DFT results

Calculations on hexagonal CoGa<sub>2</sub>Al<sub>6</sub> (space group P-62m) with r2SCAN yield a formation energy of -0.1 eV/atom.
With r2SCAN, we obtain for Cu6InO8 (space group Fm-3m) a largest atomic moment of 0.54 μB, a magnetisation of 0.05 T, a size of the spin polarisation at Fermi level of 4 % and a lead of parallel spins over the best other order of -44 meV per magnetic atom.